First-principles data

ZnAu2Sc in P4/mmm by HISS -> average DOS within approximately ±0.2 eV of the Fermi level 0.350 states/eV per atom, mean magnitude of the group velocity on the Fermi surface 8.336 10⁵ m/s
VW3 in Immm by r²SCAN -> average DOS within approximately ±0.2 eV of the Fermi level 0.375 states/eV per atom, mean magnitude of the group velocity on the Fermi surface 7.227 10⁵ m/s, direction-averaged ωp 6.543 eV, ρ × λ (directional average) 10.05 10⁻¹⁶ Ω m²